1. TiN(111), with a full layer of O in the places of the next N, after adsorbing 6.5 F per nm², reaction HF(g) → F(surface) + 1/2 H2(g), cell area 0.93 nm²: r²SCAN+rVV10 (remark: not checked against measurements; a rebuilt layer, which a real surface needn't reach) average ΔE of reaction over the coverage range from zero to the present coverage -1.00 eV
2. wurtzite gallium nitride, beryllium dopant on a gallium site, q = -1: r2SCAN d(Be–N) for the 4 closest N atoms 1.83 Å, harmonic beryllium–nitrogen stretch constant for the 4 closest nitrogen atoms 1.3 eV/Å²
3. bare (100) face of W, one impact of a neutral 15 eV He atom, incidence ⊥ surface, two top-layer W atoms 1.45 and 1.70 Å off the incident axis, slab T = 0 K, depth from the top host atom (+ below, − above): r²SCAN molecular dynamics (remark: one trajectory, not a mean) projectile depth at 0.5 fs -3.17 Å, projectile depth at 2.9 fs -2.52 Å, projectile depth at 5.4 fs -1.87 Å, projectile depth at 7.9 fs -1.22 Å, projectile depth at 10.5 fs -0.58 Å, projectile depth at 13.5 fs 0.05 Å
4. Ta-doped 2H-WS2 (P63/mmc, 12.5% of W sites substituted, 2.3×10²¹ cm⁻³), layered bulk, neutral dopants in a periodic supercell, undoped r2SCAN+rVV10 lattice parameters, without SOC: LAK on r²SCAN+rVV10 geometries (remark: the same calculation in HSE06 missed its lab check) calculated band gap change of the undoped host at the same hole concentration in a jellium background 0.006 eV, optical effective mass of the undoped host with the same number of holes in a jellium background 0.857 m_0, unscreened ħω_p (undoped host, same hole concentration in jellium) 1.92 eV